Computed values

Compound	Symmetry	measured	Method	Result
Al<sub>3</sub>Pt<sub>5</sub>	Cmmm, #65	Al3Pt5 (Pbam): density = 15.342 g/cm³ (X-ray)	r2SCAN	density 15.06 g/cm3; average nearest-neighbor distance 2.603 Å; lattice constant a 7.392 Å; b-axis lattice constant 7.967 Å; c 3.955 Å; mean first-shell distance ⟨R⟩ for the Pt site 2.768 Å
Li<sub>2</sub>GeSe<sub>3</sub>	Imm2, #44	-	r2SCAN	density 3.795 g/cm3; average nearest-neighbor distance 2.396 Å; lattice constant a 3.918 Å; b-axis lattice constant 12.11 Å; c 5.964 Å; Li-site bond length averaged over the 4 nearest neighbours 2.536 Å